Simulation summary

With r²SCAN, we obtain for orthorhombic Ba2TaNbC2N2 in Pmma, #51 a B_0 of 116 GPa.
With r²SCAN, we obtain for rhombohedral intermetallic Zr4Co7Sn4 in R3m, #160 a B_0 of 141 GPa.
Calculations on rhombohedral barium lead zirconium sulfide Ba3PbZrS6 in R-3c, #167 with r²SCAN yield a B_0 of 50 GPa.
Calculations on VWNi2B2 in Pmn21 with r²SCAN yield a B_0 of 308 GPa.
With r²SCAN, we obtain for half-Heusler MgAuSn in F-43m, #216 a B_0 of 80 GPa.
Calculations on hexagonal Hf2N3H2 in P6_3/mmc, #194 with r²SCAN+D4 yield a B_0 of 84 GPa.
With r²SCAN+rVV10, we obtain for monoclinic Cu2GeS3 a B_0 of 86 GPa.
With r²SCAN, we obtain for orthorhombic RbBaSbO4 in P2_12_12_1, #19 a B_0 of 50 GPa.
Calculations on trigonal nickel copper oxide Ni10Cu8O in P-3m1, #164 with r²SCAN yield a B_0 of 175 GPa.
With DFT-LDA, we obtain for orthorhombic intermetallic Cr4Co2IrPt in Pmmn, #59 a B_0 of 320 GPa.
Calculations on tetragonal manganese platinum antimonide Mn5Pt6Sb5 in I-4, #82 with r²SCAN yield a B_0 of 116 GPa.
Calculations on orthorhombic chromium titanium oxide CrTiO5 in Pnma, #62 with r²SCAN yield a B_0 of 41 GPa.
Calculations on tetragonal lanthanum silicide La2Si in I4/mcm, #140 with r²SCAN yield a B_0 of 47 GPa.
With r²SCAN, we obtain for tetragonal beryllium thorium oxide Be4ThO6 in I-42m, #121 a B_0 of 211 GPa.
With r²SCAN+D4, we obtain for trigonal lanthanum bromide LaBr2 in P-3m1, #164 a B_0 of 17 GPa.
Calculations on trigonal sodium calcium osmium oxide Na4CaOs3O12 in P3, #143 with r²SCAN yield a B_0 of 65 GPa.